Simulation summary

formula & system & functional & remark & result \\
\hline
clean Cu(111) & (tert-butylimido)tris(dimethylamido)tantalum adsorbed, A = 1.48 nm² per cell & transition-state theory on optB88-vdW//r2SCAN+rVV10 & not checked against measurements & Arrhenius activation energy of molecular desorption (250 °C) 1.53 eV; log10 of the rate constant of molecular desorption in s⁻¹ (150 °C) 4.4; log10 of the rate constant of molecular desorption in s⁻¹ (250 °C) 7.9; log10 of the rate constant of molecular desorption in s⁻¹ (350 °C) 10.3; log10 of the rate constant of molecular desorption in s⁻¹ (450 °C) 12.0 \\
a-SiO$_{2}$ with a surface OH coverage of 4.1 per nm² & reaction O-H* + Ru(acac)2(CO)2 → O-Ru(acac)(CO)2* + Hacac (Ru(acac)2(CO)2 = bis(acetylacetonato)dicarbonylruthenium) at a full inhibitor layer of bis(dimethylamino)dimethylsilane (bound by SiMe2(NMe2)2 + H* → SiC4H12N* + C2H7N; 2.1 per nm²), A = 1.45 nm², P = 10 Pa & transition-state theory on optB88-vdW//r2SCAN+rVV10 & not checked against measurements; from a constrained structure, not a true saddle; one patch of a glass that a learned potential made; the slab has a lower form; the top may be a constrained point on the way into the layer; with estimated vibrations & log10 of the net rate per site in s⁻¹, ignoring competing reactions (150 °C) -15.1; log10 of the net rate per site in s⁻¹, ignoring competing reactions (250 °C) -12.9; log10 of the net rate per site in s⁻¹, ignoring competing reactions (350 °C) -11.5 \\
amorphous HfO2 with 6.7 OH per nm² & reaction [C4H9S]* + Y(MeCp)3 → MeCp* + [C4H9S]Y(MeCp)2 (Y(MeCp)3 = tris(methylcyclopentadienyl)yttrium) at a full inhibitor layer of butanethiol (bound by BuSH + OH* → C4H9S* + H2O; 3.3 per nm²), 1.19 nm² cell, gas at 10 Pa & transition-state theory on rev-vdW-DF2//r2SCAN+rVV10 & not checked against measurements; from a constrained structure, not a true saddle; in the adsorbed product the ligand only bridges to the surface; one patch of a glass that a learned potential made; with estimated vibrations & log10 of the reverse rate constant in s⁻¹ (250 °C) 5.8 \\
clean Ru(0001) & tetrakis(dimethylamido)hafnium adsorbed on a full inhibitor layer of octylphosphonic acid (bound by OctPO3H2 → PC8H18O3* + ½ H2; 5.7 per nm²), less one molecule per cell,, A = 1.57 nm², P = 10 Pa & transition-state theory on optB88-vdW//r2SCAN+rVV10 & not checked against measurements; the reference layer relaxed to a lower form; with estimated vibrations & log10 of the equilibrium fractional coverage by the intact molecule, ignoring reactions (250 °C) -6.3 \\
clean W(110) & reaction WF6 → WF5* + F* at a full inhibitor layer of bis(dimethylamino)dimethylsilane (bound by SiMe2(NMe2)2 → SiC4H12N* + C2H6N*; 1.3 per nm²), A = 1.48 nm² per cell & optB88-vdW//r2SCAN+rVV10 & not checked against measurements; the inhibitors move aside, over an unknown barrier; the top may be a constrained point on the way into the layer & transition-state energy (relative to the separated reactants) 0.22 eV; shift of the transition-state energy by the inhibitor (inhibited less uninhibited surface, each at its best site) 1.86 eV \\
clean Mo(110) & reaction Si(OH)(OtBu)3 → Si(OtBu)3* + OH* (Si(OH)(OtBu)3 = tris(tert-butoxy)(hydroxy)silane) at a full inhibitor layer of butanethiol (bound by BuSH → C4H9S* + ½ H2; 5.9 per nm²), less one molecule per cell,, A = 1.54 nm², P = 10 Pa & transition-state theory on r2SCAN+rVV10 & not checked against measurements; a structure isn't fully relaxed; a surface atom is drawn up, over an unknown barrier; from a constrained structure, not a true saddle; the final products' energy is unknown; with estimated vibrations & log10 of the net rate per site in s⁻¹, ignoring competing reactions (150 °C) -85.1; log10 of the net rate per site in s⁻¹, ignoring competing reactions (250 °C) -69.5; log10 of the net rate per site in s⁻¹, ignoring competing reactions (350 °C) -58.9 \\
TiN(100) (clean surface) & reaction Mo(CO)6 → Mo(CO)5* + CO* at a full inhibitor layer of ethanol (bound by EtOH → C2H5O* + ½ H2; 6.7 per nm²), less one molecule per cell,, A = 1.78 nm² per cell & r2SCAN+rVV10 & - & Bader charge of the reacting Ti atom at the transition state 1.87 e; Bader charge of the reacting Mo atom at the transition state 1.42 e; Bader charge of the reacting C atom at the transition state 0.68 e \\
a-WO$_{3}$ with 4.1 OH/nm² (W native oxide model) & HfCl4 adsorbed on a full inhibitor layer of butylphosphonic acid (bound by BuPO3H2 + OH* → PC4H10O3* + H2O; 1.4 per nm²), A = 1.46 nm² per cell & rev-vdW-DF2//r2SCAN+rVV10 & not checked against measurements; one patch of a glass that a learned potential made; the adsorbed precursor has a lower state, perhaps behind a barrier & molecular adsorption energy (negative if bound) -0.96 eV \\
Si(100)-(2×1) with one Si–NH$_{2}$ and one Si–H per dimer and all Si–NH$_{2}$ sites along the same edge of the row & reaction Si-H* + MoOCl4 → Si-Cl* + MoHOCl3, A = 1.18 nm², P = 10 Pa & transition-state theory on HSE06-D3(BJ)//r2SCAN+rVV10 & r2SCAN+rVV10 missed its lab check on sticking probabilities; an electron probably moves on adsorption; its electronic state is in doubt; with estimated vibrations & log10 of the rate constant of the reaction from the adsorbed state in s⁻¹ (250 °C) 3.9 \\
Mo native oxide, modeled as a-MoO$_{3}$ with 4.1 OH/nm² & bis(ethylcyclopentadienyl)ruthenium adsorbed on a full inhibitor layer of 3-hexyne (bound by hexyne + H* → C6H11*; 2.7 per nm²), less one molecule per cell,, A = 1.46 nm² per cell & transition-state theory on rev-vdW-DF2//r2SCAN+rVV10 & not checked against measurements; one patch of a glass that a learned potential made; with estimated vibrations & Arrhenius activation energy of molecular desorption (250 °C) 0.62 eV; log10 of the rate constant of molecular desorption in s⁻¹ (150 °C) 10.9; log10 of the rate constant of molecular desorption in s⁻¹ (250 °C) 12.3 \\
bare Co(0001) & reaction Mo(NtBu)2(NMe2)2 → Mo(NtBu)(NMe2)2* + NtBu* (Mo(NtBu)2(NMe2)2 = bis(tert-butylimido)bis(dimethylamido)molybdenum), 1.47 nm² cell & rev-vdW-DF2//r2SCAN+rVV10 & not checked against measurements & reaction energy (from the separated reactants to the adsorbed products, with the surface annealed) -3.33 eV \\